Calculations on AuSeO3 (P21/m) with HSE06 hybrid DFT yield a theoretical band gap of 0.00 eV.
Calculations on Bi2BaO4 (R-3m) with DD-r2SCANH yield a theoretical band gap of 3.94 eV.
With r2SCAN meta-GGA, we obtain for SnPt4Sc5 (P4/mmm) ([100] axis strained uniaxially by +0.8%) a ρ of 9.875 g/cm3, a mean NN distance of 2.876 Å and a maximum first-shell bond length around scandium of 3.296 Å.
Calculations on GaZnPdPt (P4mm) with r2SCAN meta-GGA yield a Debye temperature from elastic constants of 280.3 K.